1. pristine W(110), band of the bend of CH bonded to two C and two W (mixed with the C-C stretch of CH bonded to two C and W; one mode per cell) at the reacting site after the step aniline → NHPh* + H* (aniline dissociates at a bond to H), cell covering 1.1 square nanometres: r2SCAN+rVV10 (remark: the product may have lower forms) share of the named motion in the band 37 %
2. elemental ruthenium (P63/mmc, hexagonal), Mn_Ru + N_i defect complex, separated by 4.26 Å, 1 host atom adjacent to both, 6 Ru around N, 96-site supercell: r2SCAN change in the relaxation volume on pairing -0.3 Å³, largest displacement of a host atom 0.15 Å, Bader charge of Mn 0.68 e, shortest Mn-Ru distance 2.57 Å, displacement of Mn off the lattice site 0.01 Å, Bader charge of N -1.09 e
3. single cobalt atom supported on bare m-ZrO2(-111), no reaction with the surface: PBEsol (remark: the same calculation in r2SCAN+rVV10 missed its lab check; rests on an intact structure that is metastable against reacting with the surface) binding energy against the free atom (positive if bound) 2.12 eV
4. a bilayer of ZrSSe (Se-Zr-S from the bottom) on ZrSe2 sliding from AbC AcB to AbC BaC stacking, sites lettered from the bottom, anions in capitals, strained to a common lattice: LDA (remark: not checked against measurements) lattice constant 3.682 Å